Formula  System  Theory  Remark  Result
Si–C bond hydrolysis of the low-k SiCOH model cluster SiF3-CH3 in liquid water  pure water, 4 explicit water molecules added, via the associative pathway  ωB97M-V/C-PCM//B3LYP-D4  this method missed its lab check; the change with temperature is unreliable  lg(k/s⁻¹) per bond from Eyring theory in pure H2O at 80 °C -12.3; lg(k/s⁻¹) per bond from Eyring theory in pure H2O at 160 °C -9.5
the aqueous cleavage of the Si-O bond of Si(OSiH3)2(CH3)-OSiH3 (a cluster model of a low-k organosilicate) by acid hydrolysis with H3O⁺  3 further explicit waters, etchant at 1 mol/L, associative path  DLPNO-CCSD(T)/CBS//B3LYP-D4 plus ωB97M-V/SMD solvation  this method missed its lab check; the change with temperature is unreliable; probably too high, as the hydronium must stay beside the bond  log10 of the pseudo-first-order Eyring rate constant per bond in s⁻¹ at 80 °C and 1 mol/L etchant -4.3; log10 of the pseudo-first-order Eyring rate constant per bond in s⁻¹ at 160 °C and 1 mol/L etchant -3.0
the aqueous cleavage of the B-O bond of B(OH)2-OSi(OH)3 (a cluster model of borosilicate glass) by F⁻  3 further explicit waters, etchant at 1 mol/L, associative path  DLPNO-CCSD(T)/CBS//B3LYP-D4 plus ωB97M-V/SMD solvation  this method missed its lab check; the change with temperature is unreliable  log10 of the pseudo-first-order Eyring rate constant per bond in s⁻¹ at 80 °C and 1 mol/L etchant 1.0
nucleophilic cleavage of the Ge–H bond in GeH(GeH3)2–H (a cluster model for Ge) by the F⁻ anion in aqueous media  adduct-free direct pathway, 1 M etchant, 3 added explicit waters  DLPNO-CCSD(T)/CBS//B3LYP-D4 plus ωB97M-V/SMD solvation  this method missed its lab check; the change with temperature is unreliable; ωB97M-V's barriers for Ge and SiGe are far above those from measured etch rates  log10 of the pseudo-first-order Eyring rate constant per bond in s⁻¹ at 80 °C and 1 mol/L etchant -17.2
Si–Ge bond cleavage in Si(GeH3)2F-GeH3 (a cluster model of SiGe) by F⁻ in aqueous solution  1 M etchant, 3 more waters treated explicitly, associative channel  PBE0-D3(BJ)/SMD//B3LYP-D4  this method missed its lab check; the change with temperature is unreliable; ωB97M-V's barriers for Ge and SiGe are far above those from measured etch rates  log10 of the pseudo-first-order Eyring rate constant per bond in s⁻¹ at 80 °C and 1 mol/L etchant 1.9
rupture of the silicon–oxygen bond of the low-k organosilicate model compound Si(CH3)(OH)2-OSiH3 by the OH⁻ anion in an aqueous medium  1 M etchant, 3 more waters treated explicitly, associative channel  r2SCAN-D4/SMD//B3LYP-D4  this method missed its lab check; the change with temperature is unreliable  log10 of the pseudo-first-order Eyring rate constant per bond in s⁻¹ at 80 °C and 1 mol/L etchant 3.2
the aqueous cleavage of the Si-C bond of Si(OH)3-CH2SiH3 (a cluster model of SiC or SiCO) by F⁻  no further explicit waters, etchant at 1 mol/L, associative path  PBE0-D3(BJ)/SMD//B3LYP-D4  this method missed its lab check; the change with temperature is unreliable; B3LYP-D4 and ωB97M-V disagree, so the saddle may be misplaced; with so few waters the separated reactants lie too high, so the etchant seems too reactive  log10 of the pseudo-first-order Eyring rate constant per bond in s⁻¹ at 80 °C and 1 mol/L etchant -0.5
the aqueous cleavage of the Hf-O bond of Hf(OH)3-OHf(OH)3 (a cluster model of HfO2) by H3PO4  3 further explicit waters, etchant at 1 mol/L, a path on which the metal first binds the new group  LC-ωPBE-D3(BJ)/SMD//B3LYP-D4  this method missed its lab check; the change with temperature is unreliable; a lower path may exist; the metal has fewer neighbors than in many solids, so may react far more easily than its film; the metal may hold too few waters; ωB97M-V's barriers on metals are below measured ones; forms with a further bridge, which can be much lower, were left out  log10 of the pseudo-first-order Eyring rate constant per bond in s⁻¹ at 80 °C and 1 mol/L etchant 5.4; log10 of the pseudo-first-order Eyring rate constant per bond in s⁻¹ at 160 °C and 1 mol/L etchant 6.9